First-principles data

## Mo (110), bare, reaction SiH3(NiPr2) → SiH2(NiPr2)* + H* (SiH3(NiPr2) = (diisopropylamino)silane) at a full inhibitor layer of aniline (bound by aniline → C6H6N* + ½ H2; 2.6 per nm²), lateral cell area: 1.54 nm²
rev-vdW-DF2//r²SCAN+rVV10 results
remark: not checked against measurements; a product has no bond to the surface, and might desorb; other bonds change too
reaction energy (from the separated reactants to the adsorbed products): -1.02 eV

## the reaction CH3* + O* → CH2* + OH* on Co(0001)
rev-vdW-DF2 results
remark: not checked against measurements
reaction energy (each species adsorbed separately): 0.41 eV

## the reaction IrO(hfac)* → Ir(hfac)* + O* on Ir(111), hfac: hexafluoroacetylacetonate
RPBE//rev-vdW-DF2 results
remark: this method puts whole depositions too far uphill
reaction energy (each species adsorbed separately): -1.52 eV

## the reaction MoH2* + H* → MoH* + H2* on Mo/N-terminated β-Mo2N(001)
optB88-vdW//rev-vdW-DF2 results
remark: this method puts whole depositions too far uphill
reaction energy (each species adsorbed separately): 0.84 eV

## a-Si$_{3}$N$_{4}$ surface bearing 4.3 NH$_{2}$ groups and 4.3 NH groups per nm², reaction [C5H7O2]* + Ru(chd)(CO)3 → [C5H7O2]Ru(chd)(CO)2* + CO (Ru(chd)(CO)3 = tricarbonyl(1,3-cyclohexadiene)ruthenium) at a full inhibitor layer of acetylacetone (enol) (bound by Hacac + NH2* → C5H7O2* + NH3; 3.4 per nm²), less one molecule per cell,, lateral cell area: 1.16 nm²
HSE06-D3(BJ)//r²SCAN+rVV10 results
remark: not checked against measurements; its edge-sharing tetrahedra may be unusually reactive; one patch of a glass that a learned potential made; the separated products may be too high; the slab has a lower form
reaction energy (from the separated reactants to the separated products): 0.87 eV

## amorphous hydrogenated silicon with 10 at.% hydrogen content (simulated as H$_{12}$Si$_{108}$), reaction Si-Si + H2O → Si-OH + H-Si of one molecule with one Si-Si bond, for a typical Si–Si bond of 2.34 Å, with 4 Si neighbors on the attacked atom and 4 on the leaving atom, whose other bonds make angles of 106°, 106° and 109° with this bond
r²SCAN+rVV10 results
remark: this method missed its lab check on reaction energies; a learned potential made the glass; other bonds change too; some cells of the glass have a lower form
reaction energy (from the free gas and the empty glass, negative if favourable): 1.45 eV

## a-Si$_{2}$N$_{2}$O (1.7 NH$_{2}$ nm⁻², 3.4 OH nm⁻², 3.4 NH nm⁻²), etch step (*NH)2(*O)Si(OH) + HF(g) → (*NH)2(*O)SiF + H2O(g) (HF replacing OH, with a neighbouring group of the surface as the proton's relay), at the Si atom initially bonded to two O (1.62, 1.66 Å) and two N (1.70, 1.73 Å), 1.62 Å bond cleaved, 1.18 nm² surface cell
RPBE//r²SCAN+rVV10 results
remark: not checked against measurements; its edge-sharing tetrahedra may be unusually reactive; one patch of a glass that a learned potential made; one site of one small amorphous model; the surface is metastable, as it has a lower form
reaction energy (from the separated reactants to the separated products): -0.38 eV

## reaction Al(CH3)2(Cp)* → Al(CH3)2* + (Cp)* on Al-terminated Al3Ta(110)
optB88-vdW//rev-vdW-DF2 results
remark: this method puts whole depositions too far uphill
reaction energy (each species adsorbed separately): 0.02 eV